DFT results

one Hf atom on free-standing monolayer 1H-WSe2 with O in place of one Se of the upper face, where it lands from below
functional: r²SCAN+rVV10
remark: this method missed its lab check
z (mid-plane of the sheet = 0): -3.38 angstrom

Nb adatom on free-standing 1L 1H-WSe₂ with one top-face Se atom exchanged for O, at the lowest-energy site
functional: r²SCAN+rVV10
remark: at its deepest site the atom has taken the place of one W, which it pushed off; a lower state that displaces an atom of the sheet isn't counted
z (mid-plane of the sheet = 0): 0.48 angstrom
q_Bader(Nb): 1.48 e
atomic moment of niobium by Hirshfeld analysis: 0.12 μB
total spin moment of the cell: 1 μB
distance of closest approach between Nb and O atoms: 2.01 angstrom
distance of closest approach between Nb and Se atoms: 2.52 angstrom